Computed values

Ni$_{3}$Si in Pm$\bar{3}$m, osmium impurity atoms dissolved, rich limits set by the pure elements or spontaneous vacancies, ignoring other compounds by PBEsol on r2SCAN geometries (remark: the same calculation in r2SCAN missed its lab check) → Ni-rich equilibrium activation enthalpy of diffusion via V_Ni, with its most stable site as the zero of energy 3.04 eV, activation energy for Ni-vacancy-mediated diffusion at equilibrium under Si-rich conditions, referenced to the most stable site 2.19 eV